DFT results

CF$_{2}$ adsorbed on Si(111) with monolayer CH$_{3}$ termination of the top Si atoms, undissociated, 0.87 molecules/nm²; r2SCAN+rVV10 (remark: at best metastable, as a reacted form is lower in r2SCAN+rVV10); shortest nonbonded distance from adsorbate C to surface H 2.63 Å; largest change in C-F bond length on adsorption 0.003 Å
C5Me5H adsorbed on α-cristobalite SiO2(101) with 4.9 single silanols per nm², coverage 0.61 per nm², intact; r2SCAN+rVV10; shortest nonbonded distance from adsorbate C to surface H 2.01 Å
C$_{2}$H$_{6}$ adsorbed on OH-terminated 4H-SiC(0001), with one OH on each top Si atom, undissociated, 1.02 molecules/nm²; r2SCAN+rVV10 (remark: an idealized termination); shortest nonbonded distance from adsorbate C to surface H 2.71 Å; largest change in C-H bond length on adsorption 0.002 Å; largest change in C-C bond length on adsorption 0.001 Å
acetone adsorbed on diamond(100)-(2×1), with one H on each dimer atom, undissociated, 0.99 molecules/nm²; r2SCAN+rVV10; shortest nonbonded distance from adsorbate C to surface H 2.60 Å
SiMe4 adsorbed on hydroxylated rutile SnO2(110), with 4.7 terminal OH and 4.7 bridging OH per nm², coverage 0.78 per nm², intact; r2SCAN+rVV10; shortest nonbonded distance from adsorbate C to surface H 2.43 Å
adsorbed CO on hydroxylated alpha-Al$_{2}$O$_{3}$(0001), 15.3 bridging OH/nm², undissociated, 0.73 molecules/nm²; r2SCAN+rVV10; shortest nonbonded distance from adsorbate C to surface H 2.39 Å; largest change in C-O bond length on adsorption 0.002 Å